{"formula": "tetragonal Mo2RuV3", "sg": "P4/mmm", "xc": "r²SCAN", "unscreened Drude plasma energy [eV]": 6.13, "lowest unscreened intraband plasma energy over electric-field directions [eV]": 5.59, "lowest plasmon energy [eV]": 11.09, "solar energy absorption of an opaque layer [%]": 34, "T_lum (film thickness 10 nm) [%]": 13, "width of the hyperbolic frequency range [eV]": 0.00}
{"formula": "hexagonal NiPtSr", "sg": "P6_3/mmc", "xc": "r²SCAN", "unscreened Drude plasma energy [eV]": 2.07, "lowest unscreened intraband plasma energy over electric-field directions [eV]": 2.01, "lowest plasmon energy [eV]": 8.48, "solar energy absorption of an opaque layer [%]": 52, "T_lum (film thickness 10 nm) [%]": 27, "width of the hyperbolic frequency range [eV]": 0.00}
{"formula": "monoclinic Au5Cu2Pd5", "sg": "C2/m", "xc": "r²SCAN", "unscreened Drude plasma energy [eV]": 5.65, "lowest unscreened intraband plasma energy over electric-field directions [eV]": 5.29, "localized surface plasmon resonance quality factor −ε_1/ε_2 at 633 nm": 0.51, "solar energy absorption of an opaque layer [%]": 34, "T_lum (film thickness 10 nm) [%]": 28, "width of the hyperbolic frequency range [eV]": 0.00}
{"formula": "orthorhombic Mg2Pd5Pt", "sg": "Pbam", "xc": "r²SCAN", "unscreened Drude plasma energy [eV]": 5.07, "lowest unscreened intraband plasma energy over electric-field directions [eV]": 4.80, "localized surface plasmon resonance quality factor −ε_1/ε_2 at 633 nm": 0.38, "solar energy absorption of an opaque layer [%]": 31, "T_lum (film thickness 10 nm) [%]": 25, "width of the hyperbolic frequency range [eV]": 0.00}
{"formula": "cubic GaIrTi6", "sg": "Pm-3", "xc": "r²SCAN", "unscreened Drude plasma energy [eV]": 2.63, "lowest plasmon energy [eV]": 16.33, "localized surface plasmon resonance quality factor −ε_1/ε_2 at 633 nm": 0.18, "solar energy absorption of an opaque layer [%]": 38, "T_lum (film thickness 10 nm) [%]": 20, "mean ε2 over 800–2500 nm (interband only, no Drude term)": 51}
{"formula": "Ag6Ga", "sg": "R-3m", "xc": "r²SCAN", "unscreened Drude plasma energy [eV]": 7.93, "lowest unscreened intraband plasma energy over electric-field directions [eV]": 7.63, "localized surface plasmon resonance quality factor −ε_1/ε_2 at 633 nm": 3.5, "solar energy absorption of an opaque layer [%]": 17, "T_lum (film thickness 10 nm) [%]": 48, "width of the hyperbolic frequency range [eV]": 0.00}
{"formula": "tetragonal Al2MgPd3", "sg": "P4/mmm", "xc": "r²SCAN", "unscreened Drude plasma energy [eV]": 7.19, "lowest unscreened intraband plasma energy over electric-field directions [eV]": 6.24, "lowest plasmon energy [eV]": 16.72, "localized surface plasmon resonance quality factor −ε_1/ε_2 at 633 nm": 2.3, "solar energy absorption of an opaque layer [%]": 25, "T_lum (film thickness 10 nm) [%]": 59}
{"formula": "monoclinic Mg2Pd2Si3", "sg": "C2/m", "xc": "r²SCAN", "unscreened Drude plasma energy [eV]": 5.61, "lowest unscreened intraband plasma energy over electric-field directions [eV]": 5.35, "lowest plasmon energy [eV]": 17.46, "localized surface plasmon resonance quality factor −ε_1/ε_2 at 633 nm": 0.00, "solar energy absorption of an opaque layer [%]": 39, "T_lum (film thickness 10 nm) [%]": 22}
{"formula": "orthorhombic CaLa2Se3", "sg": "Immm", "xc": "r²SCAN+rVV10", "unscreened Drude plasma energy [eV]": 4.16, "lowest unscreened intraband plasma energy over electric-field directions [eV]": 3.23, "lowest plasmon energy [eV]": 11.17, "solar energy absorption of an opaque layer [%]": 54, "T_lum (film thickness 10 nm) [%]": 74, "width of the hyperbolic frequency range [eV]": 0.00}
{"formula": "hexagonal CaCu2Sn", "sg": "P6_3/mmc", "xc": "r²SCAN", "unscreened Drude plasma energy [eV]": 5.22, "lowest unscreened intraband plasma energy over electric-field directions [eV]": 3.19, "lowest plasmon energy [eV]": 12.21, "localized surface plasmon resonance quality factor −ε_1/ε_2 at 633 nm": 0.44, "solar energy absorption of an opaque layer [%]": 42, "T_lum (film thickness 10 nm) [%]": 41}
{"formula": "tetragonal Ge3La2MgNi4", "sg": "P-4m2", "xc": "r²SCAN", "unscreened Drude plasma energy [eV]": 3.65, "lowest unscreened intraband plasma energy over electric-field directions [eV]": 2.74, "lowest plasmon energy [eV]": 14.70, "localized surface plasmon resonance quality factor −ε_1/ε_2 at 633 nm": 0.07, "solar energy absorption of an opaque layer [%]": 43, "T_lum (film thickness 10 nm) [%]": 31}
{"formula": "tetragonal AsSe3Y4", "sg": "I4/mmm", "xc": "r²SCAN", "unscreened Drude plasma energy [eV]": 5.10, "lowest unscreened intraband plasma energy over electric-field directions [eV]": 3.74, "lowest plasmon energy [eV]": 2.16, "spectral width of the transmission window above the plasmon [eV]": 0.00, "localized surface plasmon resonance quality factor −ε_1/ε_2 at 633 nm": 1.3, "solar energy absorption of an opaque layer [%]": 40}
{"formula": "ScHfAu2", "sg": "P4/mmm", "xc": "r²SCAN", "unscreened Drude plasma energy [eV]": 5.16, "lowest unscreened intraband plasma energy over electric-field directions [eV]": 4.93, "lowest plasmon energy [eV]": 12.55, "localized surface plasmon resonance quality factor −ε_1/ε_2 at 633 nm": 0.35, "solar energy absorption of an opaque layer [%]": 43, "T_lum (film thickness 10 nm) [%]": 49}
{"formula": "LaGaGe2", "sg": "P-3m1", "xc": "r²SCAN", "unscreened Drude plasma energy [eV]": 3.68, "lowest unscreened intraband plasma energy over electric-field directions [eV]": 1.89, "lowest plasmon energy [eV]": 14.22, "localized surface plasmon resonance quality factor −ε_1/ε_2 at 633 nm": 0.01, "solar energy absorption of an opaque layer [%]": 43, "T_lum (film thickness 10 nm) [%]": 27}
{"formula": "tetragonal Pt12SbY3", "sg": "P4/mmm", "xc": "r²SCAN", "unscreened Drude plasma energy [eV]": 3.04, "lowest unscreened intraband plasma energy over electric-field directions [eV]": 2.51, "lowest plasmon energy [eV]": 12.94, "solar energy absorption of an opaque layer [%]": 44, "T_lum (film thickness 10 nm) [%]": 14, "width of the hyperbolic frequency range [eV]": 0.00}
{"formula": "orthorhombic Cu2Yb", "sg": "Imma", "xc": "r²SCAN", "unscreened Drude plasma energy [eV]": 3.92, "lowest unscreened intraband plasma energy over electric-field directions [eV]": 3.66, "lowest plasmon energy [eV]": 7.24, "localized surface plasmon resonance quality factor −ε_1/ε_2 at 633 nm": 0.51, "solar energy absorption of an opaque layer [%]": 33, "T_lum (film thickness 10 nm) [%]": 28}
{"formula": "tetragonal Al5Fe2Ta", "sg": "I4/mmm", "xc": "r²SCAN", "unscreened Drude plasma energy [eV]": 2.04, "lowest plasmon energy [eV]": 18.13, "solar energy absorption of an opaque layer [%]": 45, "T_lum (film thickness 10 nm) [%]": 21, "mean ε2 over 800–2500 nm (interband only, no Drude term)": 36}
{"formula": "Fe3Ge", "sg": "Pmmn", "xc": "r²SCAN", "unscreened Drude plasma energy [eV]": 5.12, "lowest unscreened intraband plasma energy over electric-field directions [eV]": 4.70, "lowest plasmon energy [eV]": 18.97, "localized surface plasmon resonance quality factor −ε_1/ε_2 at 633 nm": 0.12, "solar energy absorption of an opaque layer [%]": 38, "T_lum (film thickness 10 nm) [%]": 25}
{"formula": "hexagonal DyPPt", "sg": "P-6m2", "xc": "r²SCAN", "unscreened Drude plasma energy [eV]": 4.26, "lowest plasmon energy [eV]": 16.36, "solar energy absorption of an opaque layer [%]": 54, "T_lum (film thickness 10 nm) [%]": 37, "width of the hyperbolic frequency range [eV]": 0.00, "mean ε2 over 800–2500 nm (interband only, no Drude term)": 13}
{"formula": "tetragonal Sn12Sr3Y", "sg": "P4/mmm", "xc": "r²SCAN", "unscreened Drude plasma energy [eV]": 4.98, "lowest unscreened intraband plasma energy over electric-field directions [eV]": 4.86, "lowest plasmon energy [eV]": 13.12, "localized surface plasmon resonance quality factor −ε_1/ε_2 at 633 nm": 1.4, "solar energy absorption of an opaque layer [%]": 20, "T_lum (film thickness 10 nm) [%]": 19}
{"formula": "orthorhombic Ga2Ni3Y", "sg": "Cmmm", "xc": "r²SCAN", "unscreened Drude plasma energy [eV]": 5.26, "lowest unscreened intraband plasma energy over electric-field directions [eV]": 5.18, "lowest plasmon energy [eV]": 14.79, "localized surface plasmon resonance quality factor −ε_1/ε_2 at 633 nm": 0.47, "solar energy absorption of an opaque layer [%]": 37, "T_lum (film thickness 10 nm) [%]": 35}
{"formula": "orthorhombic InMgSr3", "sg": "Cmcm", "xc": "r²SCAN", "unscreened Drude plasma energy [eV]": 2.44, "lowest unscreened intraband plasma energy over electric-field directions [eV]": 2.35, "lowest plasmon energy [eV]": 9.38, "localized surface plasmon resonance quality factor −ε_1/ε_2 at 633 nm": 0.79, "solar energy absorption of an opaque layer [%]": 37, "T_lum (film thickness 10 nm) [%]": 44}
{"formula": "Ta8N", "sg": "P42/mnm", "xc": "r²SCAN", "unscreened Drude plasma energy [eV]": 4.66, "lowest unscreened intraband plasma energy over electric-field directions [eV]": 3.84, "lowest plasmon energy [eV]": 21.98, "localized surface plasmon resonance quality factor −ε_1/ε_2 at 633 nm": 0.01, "solar energy absorption of an opaque layer [%]": 41, "T_lum (film thickness 10 nm) [%]": 23}
{"formula": "Er2Mo2C3", "sg": "C2/m", "xc": "r²SCAN", "unscreened Drude plasma energy [eV]": 2.67, "lowest unscreened intraband plasma energy over electric-field directions [eV]": 2.06, "lowest plasmon energy [eV]": 17.66, "solar energy absorption of an opaque layer [%]": 51, "T_lum (film thickness 10 nm) [%]": 32, "width of the hyperbolic frequency range [eV]": 0.00}
{"formula": "rhombohedral Au3Sb2", "sg": "R-3m", "xc": "r²SCAN", "unscreened Drude plasma energy [eV]": 7.91, "lowest unscreened intraband plasma energy over electric-field directions [eV]": 7.05, "lowest plasmon energy [eV]": 9.72, "localized surface plasmon resonance quality factor −ε_1/ε_2 at 633 nm": 1.3, "solar energy absorption of an opaque layer [%]": 17, "T_lum (film thickness 10 nm) [%]": 15}
{"formula": "rhombohedral GaTa2V3", "sg": "R-3m", "xc": "r²SCAN", "unscreened Drude plasma energy [eV]": 3.78, "lowest unscreened intraband plasma energy over electric-field directions [eV]": 3.70, "lowest plasmon energy [eV]": 20.12, "localized surface plasmon resonance quality factor −ε_1/ε_2 at 633 nm": 0.01, "solar energy absorption of an opaque layer [%]": 38, "T_lum (film thickness 10 nm) [%]": 18}
{"formula": "tetragonal CuYZr2", "sg": "P4mm", "xc": "r²SCAN", "unscreened Drude plasma energy [eV]": 3.12, "lowest unscreened intraband plasma energy over electric-field directions [eV]": 2.03, "lowest plasmon energy [eV]": 13.47, "localized surface plasmon resonance quality factor −ε_1/ε_2 at 633 nm": 0.37, "solar energy absorption of an opaque layer [%]": 38, "T_lum (film thickness 10 nm) [%]": 29}
{"formula": "tetragonal GeHfPt5", "sg": "P4/mmm", "xc": "r²SCAN", "unscreened Drude plasma energy [eV]": 2.92, "lowest unscreened intraband plasma energy over electric-field directions [eV]": 2.84, "lowest plasmon energy [eV]": 22.45, "solar energy absorption of an opaque layer [%]": 44, "T_lum (film thickness 10 nm) [%]": 11, "width of the hyperbolic frequency range [eV]": 0.00}
{"formula": "cubic InPd", "sg": "P2_13", "xc": "r²SCAN", "unscreened Drude plasma energy [eV]": 5.39, "lowest plasmon energy [eV]": 11.63, "localized surface plasmon resonance quality factor −ε_1/ε_2 at 633 nm": 0.42, "solar energy absorption of an opaque layer [%]": 37, "T_lum (film thickness 10 nm) [%]": 25, "mean ε2 over 800–2500 nm (interband only, no Drude term)": 28}
{"formula": "tetragonal As4Cu3NiSr2", "sg": "P-4m2", "xc": "r²SCAN", "unscreened Drude plasma energy [eV]": 4.42, "lowest unscreened intraband plasma energy over electric-field directions [eV]": 2.65, "lowest plasmon energy [eV]": 2.24, "spectral width of the transmission window above the plasmon [eV]": 0.00, "localized surface plasmon resonance quality factor −ε_1/ε_2 at 633 nm": 0.33, "solar energy absorption of an opaque layer [%]": 44}
{"formula": "orthorhombic AuEuIn2", "sg": "Cmcm", "xc": "r²SCAN", "unscreened Drude plasma energy [eV]": 3.60, "lowest unscreened intraband plasma energy over electric-field directions [eV]": 3.21, "lowest plasmon energy [eV]": 11.65, "solar energy absorption of an opaque layer [%]": 41, "T_lum (film thickness 10 nm) [%]": 20, "width of the hyperbolic frequency range [eV]": 0.00}
{"formula": "rhombohedral RuTi3Zr2", "sg": "R-3m", "xc": "r²SCAN", "unscreened Drude plasma energy [eV]": 2.85, "lowest unscreened intraband plasma energy over electric-field directions [eV]": 2.67, "lowest plasmon energy [eV]": 10.53, "solar energy absorption of an opaque layer [%]": 39, "T_lum (film thickness 10 nm) [%]": 14, "width of the hyperbolic frequency range [eV]": 0.00}